Simulation summary

When the (010) surface of Rb2NaMnO4 (P21/m) (ending in O over Rb2NaMnO2) is calculated with r²SCAN+U, the calculated gap at face is 1.80 eV.

We ran HSE06 on NaNd$_{3}$GeS$_{7}$(10-10) (P6$_{3}$) (terminated by a half layer of Na, with S beneath, from the bulk band edges) (remark: 4f levels left out) and found that its ionization energy is 4.63 eV.